{"formula": "CsRb2MgBr5", "sg": "#71", "case": "-0.75% (100) biaxial strain", "xc": "r2SCAN+D3(BJ)", "lowest zone-center optical phonon frequency (negative if imaginary) [cm-1]": 39.81, "mean electronic dielectric constant ε∞": 2.709, "mean long-wavelength refractive index": 1.646}
{"formula": "Ga2Al4PNAs4", "sg": "#8", "case": "under +4.5% shear between [001] and [010]", "xc": "HSE06 hybrid DFT", "lowest zone-center optical phonon frequency (negative if imaginary) [cm-1]": 80.97}